Task: estimate the r2SCAN result for an O atom in an interstitial site of the asymmetric 70° (10 -6 -4 1)/(8 -6 -2 -9) GB in hcp Ru (position 26 in the MLIP stability order of 137 sites (most stable = 1), coverage of 0.99 solute atoms per nm²).
Answer: smallest distance between an oxygen atom and any ruthenium atom 1.98 angstrom, Bader charge of the O solute -0.99 e and Voronoi atomic volume at the oxygen solute 11.4 Å^3

Task: estimate the r²SCAN+rVV10 result for a (10-10)-cut slab of B4 (wurtzite, P63mc) AlN with 6 cationic layers and vacuum on both sides (2×1 lateral supercell (A = 31 Å²), top and bottom surfaces each carrying 2 H2O) (remark: this method missed its lab check).
Answer: γ_surf (mean of both faces, relative to the crystal and free H2O at 0 K) -0.90 J/m2 and E_ads per H2O on the clean slab (negative if exothermic) -3.408 eV

Task: estimate the transition-state theory on r²SCAN+rVV10 result for the etch step Cl2(g) → Cl (held as an anion, near the surface but with no covalent bond to it) + Cl (on a further Si and a further Si), with the surface's Si-Si parted (the first reaction of Cl2 near the Si-Si back bond of (*Si)2SiCl2; once the site has reacted with 1 HCl) on Si(100)-(2×1) passivated with one H per dimer atom (two per dimer) (1.18 nm² surface cell) (remark: this method missed its lab check on barriers; a lower path may exist; another bond may react more easily).
Answer: log10 r (r in s⁻¹ per free site) from the gas phase at 1 Torr, 25 °C -0.6, log10 r (r in s⁻¹ per free site) from the gas phase at 1 Torr, 250 °C 0.6, log10 r (r in s⁻¹ per free site) from the gas phase at 1 Torr, 600 °C 1.4, log10 of the rate constant (s⁻¹) from the adsorbed state at 25 °C 5.0, log10 of the rate constant (s⁻¹) from the adsorbed state at 250 °C 7.8 and log10 of the rate constant (s⁻¹) from the adsorbed state at 600 °C 9.3

Q: What does r²SCAN+rVV10 give for monoclinic P21/c Hf0.5Zr0.5O2 with 12.5% cation-site Fe doping and 3.12% of O sites vacant for charge compensation (σ = 0, single SQS configuration, Hf14Zr14Fe4O62)?
A: The effective CN of O is 3.3 and the mean bond length at O sites is 2.109 angstrom.